Calculated properties

r2SCAN meta-GGA run on hafnium zirconium nitride (Hf2Zr3N5) (space group I4/mmm), (110) facet, d_slab = 9.1 Å finished: mean distance to the nearest neighbour = 2.189 Å, distance between the film's outermost nuclei = 7.023 Å, shortest distance between two atoms = 2.080 Å
PBEsol+DMFT run on iron dititanate (space group Cmcm), (001) facet, d_slab = 20.0 Å finished: calculated band gap = 1.14 eV
optPBE-vdW run on BaAu4Bi intermetallic (space group F-43m), point defect Pt_Au, 1 out of 16 (remark: doubtful: it includes the strain energy of another functional's geometry) finished: substitution energy = 0.22 eV
r2SCAN+D3(BJ) run on Bi1 S1 Sb1 Se2 (space group P2/m) finished: hole mass (harmonic mean over directions) = 0.230 m_e, shear modulus (Hill average) = 21.29 GPa, Young's modulus (Hill average) = 52.98 GPa, energy of mixing from Bi2SSe2 and Sb2SSe2 in the R-3m structure = 1.038 meV/atom, Poisson's ratio (Hill average) = 0.244
rVV10 run on U2Ir2Sn intermetallic (space group P4/mbm), neutral point defect V_U, 30-atom cell, chemical potentials of the pure elements (remark: doubtful: it includes the strain energy of another functional's geometry) finished: defect formation energy = 2.67 eV
r2SCAN meta-GGA run on Hf5ZrVN7 (space group R3m), O substituting for N (site 6 of 7), 4.76% O (remark: doubtful) finished: change in volume per atom = 1.225 %
HSE06+D3(BJ) run on Hf2 S4 Te2 V1 (space group C2/m) (remark: doubtful) finished: density of states within about 0.2 eV of the Fermi level = 0.191 states/eV per atom
DFT (PBEsol) run on scandium gallium aluminum nitride (ScGaAlN3) (space group Cmc21), neutral point defect Sc_i, 24-atom simulation cell finished: net spin moment of the cell = 0.950 μB, largest spin moment on one atom = 0.067 μB